Computed values

Crystal; Space group; System; measured; Method; Remark; Electron affinity (EA) [eV]
CsSnSb; P63mc; (11-20) surface, 9.0 Å thick film; -; SCAN+rVV10; -; 2.79
RbNaO; P4/nmm; (100) surface, 4.0 Å thick film; -; WC; -; 1.15
BaAl2S4; P4/nbm; (100) surface, 3.8 Å film; -; HISS+SOC; -; 2.50
Li3TaO4 (lithium orthotantalate); C2/m; (010) surface, 4.6 Å thick film; -; HISS+SOC; -; 4.23
LaPdP; P63/mmc; (11-20) surface, 4.2 Å thick film; -; HISS; -; 2.61
BaAu2P4; Fddd; (100) surface, 4.9 Å film; -; HSE06; -; 3.33
TaGaOCl4; -; Br substituting for Cl in a sheet, 1 in 16; -; PBEsol; -; 5.03
InGeS3; P-31m; 2D slab, N = 4 layers; -; rVV10; -; 5.39
HgSbP; P3m1; (11-20) surface, 9.6 Å film; -; N12-SX; doubtful: this k-mesh is coarse for a metal; 3.86
SnZnSe2; P63mc; sheet, 3 layers; -; HSE06+D3(BJ); doubtful; 6.29
KTbS2; R-3m; (11-20) surface, 4.0 Å thick film; -; HISS; -; 1.87
InClBr2; P1; 2D slab, N = 2 layers; -; rVV10; -; 4.88
Ga5PAs3Sb; R3m; (11-20) surface, 4.0 Å thick film; -; WC; -; 3.57
ScIn3GaN5; Imm2; (100) surface, 6.9 Å thick film; -; vdW-DF2; doubtful: the cells may differ in a second way, such as a distortion that only some of them made, so their differences needn't come from the stated change; 4.92
LiC2HO2; P-1; (010) surface, 14.1 Å thick film; -; PBEsol; -; 3.33
Ta2VO6; C2/m; (010) surface, 3.7 Å thick film; -; HSE06; -; 3.18
KTlCl2; Fm-3m; (110) surface, 5.3 Å thick film; -; HSE06; -; 1.36
In2S3; Cm; sheet, 3 layers; -; TPSS; doubtful; 4.93
CaMg5As4; P-3m1; (11-20) surface, 6.4 Å thick film; -; r2SCAN; -; 3.60
TaMoReSe6; Cm; sheet, 3 layers; -; rVV10; doubtful; 4.35
FrLi2As; Pmmn; (010) surface, 14.1 Å thick film; -; PBEsol; -; 2.16
WMoS2Te2; Pm; 2D slab, N = 3 layers; -; r2SCAN+rVV10; doubtful; 5.07
CaS2O6; -; Sc substituting for Ca (Sc_{Ca}) in a sheet, substituted fraction x = 1/4; -; r2SCAN; -; 2.25
Ba2GaSnAs; P21/m; (010) surface, 9.2 Å film; -; HSE12; -; 2.94
Hg2Zn3Se3Te2; Cm; (010) surface, 6.3 Å thick film; -; r2SCAN+D3(BJ)-ATM; -; 3.96
CaTi2WO8; C2/m; (010) surface, 9.6 Å thick film; -; r2SCAN; -; 5.09
LiSrP; P-6m2; (11-20) surface, 8.5 Å thick film; -; TASK; -; 0.70
Ca2CdSb2; Pnma; (110) surface, 7.7 Å thick film; -; r2SCAN; -; 3.38
ZnSe (zinc selenide); R3m; (11-20) surface, 8.0 Å thick film; ZnSe (F-43m): electron affinity = 4.09 eV (300 K); PBEsol; -; 3.73
GeAs2 (germanium diarsenide); -; neutral Ge-site vacancy (V_{Ge}) (site 2 of 2) in a sheet, supercell size: 48 atoms; -; r2SCAN; -; 5.16
Cd3Zn2SSe4; R3m; (11-20) surface, 4.1 Å thick film; -; HSE06; -; 3.41
Hf3S5Te; P31m; sheet, 1 layer; -; mBEEF; -; 5.10